Formula	Space group	Case	Theory	Result
Pb3S2Se	Imm2	-	AM05	direction-averaged hole mass mh (harmonic mean) 0.152 m_e
As2 Cd1 Ge1	-	(110)-oriented film, thickness ≈ 8 Å, indices referred to the ordered cell, Bi substituted for the outermost As	DFT (PBEsol)	calculated min. direct gap 0.642 eV